crystal; symmetry; system; method; remark; result
β-N4Si3; P63/m, hexagonal; As-for-N substitution (AsN), N site surrounded by 3 Si atoms averaging 1.73 Å away, m_tot(q = +2) = 0 μB, m_tot(q = +1) = 1 μB; HSE06 + one-dimensional multiphonon theory; "one charge is never the lowest (negative U); from an extrapolated curve; other routes probably dominate; depends on where the coupling is taken; such values missed their lab check badly, and real capture can be far faster"; "electron-capture cross section of the +2 charge state at room temperature, direct multiphonon process 3.4e-21 cm²; electron-capture cross section of the +2 charge state at 150 K, direct multiphonon process 1.7e-21 cm²; electron-capture cross section of the +2 charge state at 450 K, direct multiphonon process 1.1e-20 cm²; electron trapping coefficient at room temperature via direct multiphonon emission, trap charge state +2 prior to capture 4.7e-14 cm³/s; apparent activation energy for thermally activated electron capture, from σ_n(T) near 300 K, capture at charge +2 0.05 eV"
a-SiO2 with an OH site density of 4.1 sites/nm²; -; "tricarbonyl(cycloheptatriene)molybdenum adsorbed on a full inhibitor layer of butylphosphonic acid (bound by BuPO3H2 + OH* → PC4H10O3* + H2O; 3.4 per nm²), less one molecule per cell,, 1.45 nm² periodic slab model"; transition-state theory on r2SCAN+rVV10; "not checked against measurements; one patch of a glass that a learned potential made; the slab has a lower form; with estimated vibrations"; "Arrhenius desorption activation energy of the intact molecule at 250 °C 0.53 eV; log10 of the prefactor of molecular desorption in s⁻¹ at 250 °C 17.9; log10 of the molecular desorption rate constant in s⁻¹ at 150 °C 11.6; log10 of the molecular desorption rate constant in s⁻¹ at 250 °C 12.9"
reactant complex of the gas-phase ligand exchange Pt(CH3)2(cod) + AlH3 → PtH(CH3)(cod) + AlH2(CH3); -; "singlet; cod: 1,5-cyclooctadiene"; ωB97X-D3(BJ); -; "relative entropy at 298 K and 1 bar (vs. separated reactants) -148.5 J/(mol K); d(Pt–Al) of the additional bond between the reactants 2.63 Å; bond order (Mayer) of the additional Pt···Al bonding interaction between the reactants 0.42; overall charge on the first reactant's atoms by Hirshfeld (stockholder) partitioning 0.34 e"
reaction chain-C6* → 2 CCC* on Co/Si-terminated CoSi(100); -; chain-C6: a chain of bare carbon atoms; harmonic transition-state theory on rev-vdW-DF2; "this method missed its lab check on barriers; the barrier may be far too high, as the path may not begin at the reactant's lowest pose"; "log10 of the forward rate coefficient in s⁻¹ at 200 °C -4.7; log10 of the forward rate coefficient in s⁻¹ at 300 °C -1.8; log10 of the forward rate coefficient in s⁻¹ at 400 °C 0.3; log10 of the backward rate constant in site⁻¹ s⁻¹ at 300 °C and unit coverages 0.8"
aqueous [Sb(C3H2O4)(OH)2(H2O)]⁻; -; "seesaw, singlet, ligand bound by 1 carboxyl O; ligand, in any protonation state: malonate"; ωB97M-V/SMD//B3LYP-D4 with 12 explicit outer waters; -; total IAO charge of the explicit outer hydration shell -0.43 e
a-InGaZnO4 cooled at a rate of 270 × 10¹² K/s; -; "O atom (bonded to 1 In, 1 Ga and 1 Zn; to 2 In, 1 Ga and 1 Zn without the defect; 2.33 Å from the defect) at an O vacancy holding two H (charge +2; as one H on metal and a hydroxyl; the missing O was bonded to 2 In and 2 Zn; nearest metals Zn at 1.7 Å, Zn at 1.9 Å, In at 2.9 Å, In at 3.4 Å and Ga at 3.5 Å)"; LAK on r2SCAN geometries; "such values missed their lab check; a learned potential made the glass; includes a lasting rearrangement of the glass"; ¹⁷O quadrupolar coupling constant C_Q 3.69 MHz
amorphous HfO2 with 6.7 F/nm²; -; ligand transfer F* + HBr → Br* + HF, which hands Br to a top Hf atom (originally bonded to 5 F and 1 O), in-plane supercell area: 1.19 nm2; r2SCAN+rVV10; "one patch of a glass that a learned potential made; the surface is metastable, as it has a lower form"; Br-Hf distance in the product between the atoms that were meant to bond 3.41 Å
SnYZn; P63/mmc, hexagonal; r2SCAN-optimized geometry; PBEsol + Boltzmann transport with a constant mean free path; not checked against measurements; "transverse orbital magnetoresistance Δρ/ρ at Bλ = 100 T nm (averaged over three axes) 1.4 %; transverse orbital magnetoresistance Δρ/ρ at Bλ = 1000 T nm (averaged over three axes) 42 %; longitudinal orbital MR (three-axis average, field × mean free path = 100 T nm) 0.28 %; longitudinal orbital MR (three-axis average, field × mean free path = 1000 T nm) 4.5 %"
(111) superlattice composed of the perovskites SrTiO3 and SrHfO3; -; P21/c symmetry, alternating blocks of 1 and 3 cation planes, mechanically free; HSE06 on r2SCAN+rVV10 geometries; not checked against measurements; calculated band gap E_g 4.73 eV
tmm adsorbed on N-terminated ε-TaN(10-11); -; tmm: trimethylenemethane; RPBE//rev-vdW-DF2; the same calculation in rev-vdW-DF2 missed its lab check; ΔE_form (ref. CH4(g) and H2(g)) 3.45 eV
reaction of [As(OH)3] with H4SiO4 in water to give [As(H3SiO4)(OH)2] and H2O; -; ligand, in any protonation state: silicate; PBE0-D3(BJ)/SMD//B3LYP-D4 with 12 explicit outer waters; "not checked against measurements, and ωB97M-V/SMD's mean absolute error on binding constants is 1.8 log units; a structure keeps a stray imaginary mode"; log K at 25 °C 0.5
surface decomposition of SiH3* to SiH2* + H* on the Si termination of CoSi2(111); -; -; harmonic transition-state theory on optB88-vdW//rev-vdW-DF2; the same calculation in rev-vdW-DF2 missed its lab check on barriers; "log10 of the forward rate coefficient in s⁻¹ at 200 °C 9.3; log10 of the forward rate coefficient in s⁻¹ at 300 °C 9.8; log10 of the forward rate coefficient in s⁻¹ at 400 °C 10.2; log10 of the backward rate constant in site⁻¹ s⁻¹ at 300 °C and unit coverages 8.2"
a-In-Zn-O (cation ratio In:Zn = 1:5); -; "Zn atom (bonded to 4 O; 2.28 Å from the defect) at interstitial H (charge -1; as H on metal; nearest metals Zn at 1.7 Å, Zn at 1.9 Å, Zn at 2.3 Å, Zn at 2.6 Å and Zn at 3.1 Å)"; r²SCAN; "not checked against measurements; a learned potential made the glass; usually not the lowest form at this charge; without the cell's charged background, about 0.2 eV higher per unit of positive charge; with the core hole its sign may differ"; "Zn 1s BE shift (initial state only) vs. mean Zn BE of the defect-free film -0.21 eV; ΔE_B(Zn 1s, initial state) with respect to the same site in the defect-free cell -0.01 eV"
adsorbed CH3 on Ru(10-11); -; -; detailed balance with unit sticking on r2SCAN+rVV10//rev-vdW-DF2; the same calculation in rev-vdW-DF2 missed its lab check on binding energies; "desorption rate constant at 200 °C, log10(k/s⁻¹) -11.1; desorption rate constant at 300 °C, log10(k/s⁻¹) -6.3; desorption rate constant at 400 °C, log10(k/s⁻¹) -2.9"
F-adsorbed RuAl(110) (θ = 16.0 F/nm², initially adsorbate-free surface); -; removal of one surface atom as Ru(g), in-plane supercell area: 1.00 nm2; r2SCAN+rVV10; "not checked against measurements; a rebuilt layer, which a real surface needn't reach; an upper bound; r2SCAN+rVV10's magnetism here may be an artefact"; E_removal (easiest site found, any ligands from the surface) 6.74 eV
NH3* + O* -> NH2* + OH* step on the Si-terminated NiSi2(111) slab; -; -; rev-vdW-DF2; not checked against measurements; reaction energy at infinite separation of the adsorbed species -1.05 eV
bare Mo(110) surface; -; "tricarbonyl(cycloheptatriene)molybdenum adsorbed on a full inhibitor layer of butanal (bound by butanal → C4H7O* + ½ H2; 5.9 per nm²), 1.54 nm² periodic slab model"; optB88-vdW//r2SCAN+rVV10; not checked against measurements; energy of molecular adsorption, with negative values meaning bound -0.71 eV
wurtzite-type GaN with lutetium substituted on 8.33% of the cation sites; -; (0001) film, biaxial strain ε = -2%, one quasi-random cation arrangement in a Ga44Lu4N48 cell; GGA-PBEsol; not checked against measurements; "low-frequency dielectric constant for E ⊥ c, clamped cell 9.93; ε_∥(0) for E ∥ c at fixed strain 11.32"
gas-phase reaction PEt3 + H2O → PEt2(OH) + C2H6; -; -; ωB97M(2)//PBE0-D3(BJ); not checked against measurements; enthalpy of reaction at 298 K -39.1 kJ mol⁻¹
a-TiO2(101) (a = anatase), initially bare, with 3.4 O per nm² each replaced by 2 Cl; -; reaction O(surface) + 2 HCl(g) → 2 Cl(surface) + H2O(g), in-plane supercell area: 1.16 nm2; HSE06//r2SCAN+rVV10; not checked against measurements; "cumulative average reaction energy up to this coverage, starting from zero -0.58 eV; average reaction energy from 2.6 per nm² to this coverage -0.22 eV"
Ga_Mo in MoSi2(112) (tetragonal, Si-terminated, site depth 3.1 Å); -; -; rev-vdW-DF2; this method missed its lab check on pure metals; "substitutional incorporation energy (Ga source: gaseous GaH3 minus 3/2 H2, Mo sink: crystalline Mo) 1.67 eV; impurity segregation energy, E(this site) − E(same site type 5.0 Å deep) -0.48 eV"
a-Al2O3 with an OH site density of 7.2 sites/nm²; -; "reaction O-[C4H12NSi]* + Hf(NMe2)4 → O-Hf(NMe2)3* + [C4H12NSi]NMe2 (Hf(NMe2)4 = tetrakis(dimethylamido)hafnium) at a full inhibitor layer of bis(dimethylamino)dimethylsilane (bound by SiMe2(NMe2)2 + H* → SiC4H12N* + C2H7N; 1.8 per nm²), less one molecule per cell,, 1.11 nm² periodic slab model"; rev-vdW-DF2//r2SCAN+rVV10; "not checked against measurements; crowded by its periodic images; from a constrained structure, not a true saddle; one patch of a glass that a learned potential made; the slab has a lower form"; reaction barrier from the adsorbed state 1.69 eV
amorphous oxide with a metal composition of In:Ga:Zn = 2:1:1; -; "In atom (neighbours O at 2.02, 2.08, 2.12, 2.13 and 2.15 Å; nearest metal In at 3.12 Å), sample 7, generated by quenching, no defect introduced"; r2SCAN ΔSCF; "not checked against measurements; a learned potential made the glass"; In 3d core-level shift (CLS) from the mean In binding energy in the pristine film -0.12 eV
a free-standing (112) film of 4 cation layers cut from tetragonal (P42/nmc) ZrO2; -; indexed on a 3.6 × 3.6 × 5.2 Å cell, bare; LDA on r2SCAN+rVV10 geometries; "not checked against measurements; the film left that phase as it relaxed, and what it became depends on the search"; "surface excess energy per unit area relative to the parent crystal, averaged over both sides 1.514 J/m^2; energy with respect to the bulk monoclinic (P21/c) phase 928.6 meV per cation; vacuum-level difference ΔE_vac between the two sides (absolute value) 0.00 eV"
transition state for diffusion of H into the Si-terminated tetragonal WSi2(112) surface; -; the most weakly bound atom of an adsorbed layer of 9.7 H atoms/nm² (8 per cell), with the others left on the surface, between its most stable site up to 2.15 Å deep and that 2.15 to 4.3 Å deep; rev-vdW-DF2; -; "wavenumber ν̃ of the lower of two localised H modes across the path in a static lattice 975 cm-1; vibrational wavenumber of H in the frozen host (upper of two modes normal to the path) 1753 cm-1"
gas-phase reaction Y(OMe)3 → YH(OMe)2 + HCHO; -; -; PBE0-D3(BJ); not checked against measurements; "enthalpy of reaction at 298 K 273.5 kJ mol⁻¹; ΔS of reaction at T = 298 K and p = 1 bar 149 J/(mol K)"
wurtzite GaN; P63mc, hexagonal; W interstitial (W_i), charge +3, spin 1/2, about Cs symmetry, nucleus: Ga with 4 N at 1.86 to 2.12 Å and 1 Ga at 2.48 Å, 3.29 Å from the atom with the most spin, mean of 2 alike; DD-PBE0 on HSE06 geometries; the isotropic part lacks core polarization; "A_iso(⁶⁹Ga) 81.5 MHz; Ga-69 dipolar hyperfine constant A_dip (A∥ = A_iso + 2A_dip) 3.61 MHz"
ordered Hf0.5Zr0.5O2; Pc, monoclinic; N-for-O substitution (NO), polar orthorhombic phase, Hf and Zr in alternate (001) planes, charge +1, at a 3-fold site of O, C1 symmetry, local vibrational mode: the only one; r²SCAN; "its lab check passed, but had no case like this; may lie within the host's longitudinal optical band"; harmonic frequency ω 796 cm-1
reactant complex of the gas-phase reaction Si(CH3)3(N(CH3)2) + Si(OH)(OSiH3)3 → Si(OH)(CH3)3 + Si(OSiH3)3(N(CH3)2); -; "singlet; second reactant: a molecular model of a lone silanol; surface modeled: silica"; ωB97M-V//ωB97X-D3(BJ); not checked against measurements; enthalpy at 298 K with respect to the infinitely separated reactants -50.5 kJ mol⁻¹
Σ7 (321)[-111] symmetric tilt grain boundary in fcc Cu; -; -; r²SCAN; -; radius of the largest sphere that contains no nucleus 1.97 Å
Ge(OH)3-GeH3 + CH3COOOH reaction (aqueous Ge-Ge oxidation, cluster model of Ge); -; stepwise oxidation mechanism, 3 additional explicit waters, etchant concentration 1 mol/L; LC-ωPBE-D3(BJ)/SMD//B3LYP-D4; "this method missed its lab check; the change with temperature is unreliable; ωB97M-V's barriers for Ge and SiGe are far above those from measured etch rates"; log10 of the per-bond transition state theory rate in s⁻¹ at 80 °C in 1 M etchant -10.0
an isolated pair of neutral Ne and Sn atoms; -; lowest electronic state found, head-on collision, by centre-of-mass energy; scalar-relativistic r2SCAN; not checked against measurements; "minimum interatomic separation R_min in a collision at 1000 eV 0.4979 Å; minimum interatomic separation R_min in a collision at 3000 eV 0.3283 Å"